First-principles data

When Cl at the fcc Rh Σ5 (210)[001] symmetric tilt GB (one solute atom per 0.81 nm²) is calculated with DFT (r2SCAN) (remark: this method missed its lab check), the segregation energy from a substitutional site in bulk Rh (negative if bound) (most stable site) is -1.57 eV.